Q: What does r²SCAN+rVV10 give for Cd₃Ga₂Te₆ (C2)?
A: The shear modulus is 15 GPa and the elastic modulus is 39 GPa.

Q: What does r2SCAN meta-GGA give for Ti₁₁O₁₈ (P1)?
A: The shear modulus is 84 GPa and the elastic modulus is 223 GPa.